Simulation summary

Compound & Symmetry & Method & Reflectance (λ = 450 nm) [%] & Reflectance (λ = 550 nm) [%] & Reflectance (λ = 633 nm) [%] & Reflectance (λ = 650 nm) [%] \\
\hline
WNi4Pt4 & I4/mmm, tetragonal & r2SCAN & 69 & 69 & 68 & 68 \\
YRu2Al10 & Cmcm & r2SCAN & 57 & 59 & 59 & 58 \\
Ca2Pd2Sn & Fdd2, orthorhombic & r2SCAN & 51 & 55 & 61 & 61 \\
Ba2Pd3Ag & R-3m, rhombohedral & r2SCAN & 48 & 42 & 49 & 49 \\
Ca4NiSn8 & Pmm2 & r2SCAN & 52 & 60 & 69 & 70 \\
YPt2Si2 & P4/nmm, tetragonal & r2SCAN & 36 & 42 & 46 & 49 \\
CaOs2P2 & I4/mmm, tetragonal & r2SCAN & 39 & 43 & 34 & 32 \\
Pt6AgZn & P4/mmm & r2SCAN & 66 & 68 & 72 & 72 \\
Co2AlSi2 & P-3m1 & r2SCAN & 37 & 38 & 43 & 44 \\
MgPtGe2 & Cmcm, orthorhombic & r2SCAN & 58 & 53 & 55 & 56 \\
CaPdAl & P-62m, hexagonal & r2SCAN & 44 & 65 & 65 & 66 \\
CrNiIr6 & P4/mmm, tetragonal & r2SCAN & 72 & 68 & 70 & 70 \\
RhIrCuSn & F-43m, cubic & r2SCAN & 44 & 52 & 54 & 55 \\
Mg6Ga10Al & P-31m, trigonal & r2SCAN & 85 & 85 & 85 & 85 \\
La2Ni3CuGe4 & P-4m2, tetragonal & r2SCAN & 39 & 44 & 43 & 45 \\
RhZnGa & Pmmm & r2SCAN & 32 & 50 & 61 & 62 \\
Pt6ZnIn & P4/mmm, tetragonal & r2SCAN & 60 & 70 & 61 & 60 \\
La2PdTe & Cmcm, orthorhombic & r2SCAN+rVV10 & 31 & 35 & 34 & 34 \\
Hf2Rh2In & P4/mbm, tetragonal & r2SCAN & 46 & 48 & 47 & 48 \\
Na3Zn4F12 & Im-3, cubic & r2SCAN & 1 & 2 & 2 & 2 \\
VFeRh2 & P4/mmm & r2SCAN & 68 & 67 & 65 & 64 \\
Zr4PtCu & P4/mmm, tetragonal & r2SCAN & 59 & 62 & 61 & 61 \\
TaWS4 & Amm2, orthorhombic & r2SCAN+rVV10 & 33 & 30 & 26 & 25 \\
ScTa4C5 & R-3m, rhombohedral & r2SCAN & 35 & 34 & 45 & 47 \\